compound & experiment & theory & theoretical band gap [eV] \\
\hline
body-centered cubic sodium & band gap 0 eV (bcc, a metal, no gap) & mBEEF & 0.00 \\